Calculations on trigonal Ta2N(10-10) deposited on rhombohedral Ga7Te10(01-12) with r2SCAN+rVV10 (remark: this method failed a lab check: work of separation) yield a work of separation of 2.24 J/m².
With r2SCAN+rVV10, we obtain for rhombohedral AlF3(01-12) deposited on W(100) (Im-3m) (remark: an idealized interface; this method failed its lab check) an inverse interface capacitance with frozen ions of -2.5 m²/F and an added equivalent oxide thickness with frozen ions of -0.9 Å.